Computed values

PBEsol gives the (001) surface of CuP2 in P21/c (13.7 Å film) an electron affinity χ of 5.18 eV.
HSE06 gives a chalcopyrite zinc tin nitride(110) slab (slab thickness = 8.4 Å) an electron affinity χ of 4.62 eV.
PBEsol predicts that a KTaN2(110) slab in I-42d, No. 122 (slab thickness = 8.2 Å) has an electron affinity χ of 2.59 eV.
r2SCAN+D3(BJ) gives a Ca3VN3(001) slab in Cmcm, No. 63 (slab thickness = 7.5 Å) an electron affinity χ of 2.81 eV.
PBEsol gives an Ag5F3Br2(100) slab in C2/m, No. 12 (slab thickness = 10.3 Å) an electron affinity χ of 5.57 eV.
BEEF-vdW gives a K2MgH4(001) slab in I4/mmm, No. 139 (slab thickness = 13.4 Å) an electron affinity χ of 1.48 eV.
r2SCAN+rVV10 gives an orthorhombic potassium cyanide(001) slab in Pmmn, No. 59 (slab thickness = 5.3 Å) an electron affinity χ of 0.69 eV.
r²SCAN predicts that a Mg2AgAlS4(100) slab in I-42m, No. 121 (slab thickness = 5.7 Å) has an electron affinity χ of 4.31 eV.
r²SCAN predicts that a Li2PbGeSe4(100) slab in I-42m, No. 121 (slab thickness = 10.3 Å) has an electron affinity χ of 4.22 eV.
r2SCAN+D3(BJ) gives a freestanding sheet of PbMnBr4 in P2/m, No. 10 (1 ML) an electron affinity χ of 3.60 eV.
As measured, TiO2 (phase not stated) has an electron affinity of 4 eV. PBEsol gives a brookite titanium(IV) oxide(010) slab in Pbca, No. 61 (slab thickness = 4.6 Å) an electron affinity χ of 4.70 eV.
PBEsol predicts that the (100) surface of K2NaTiOF5 in I4mm (11.7 Å film) has an electron affinity χ of 2.89 eV.
HSE06 predicts that the (010) surface of Li3TaO4 in C2/m (6.1 Å film) has an electron affinity χ of 1.77 eV.
TASK gives a sheet of GeI2 in P-3m1 (1 layer) an electron affinity χ of 3.00 eV.
HSE06 predicts that a BaZrNb2O8(10-10) slab in P-3m1, No. 164 (slab thickness = 5.1 Å) has an electron affinity χ of 4.58 eV.
HSE06 predicts that an ordered Cd0.6Zn0.4Te(010) slab in Cm, No. 8 (slab thickness = 8.9 Å) has an electron affinity χ of 3.43 eV.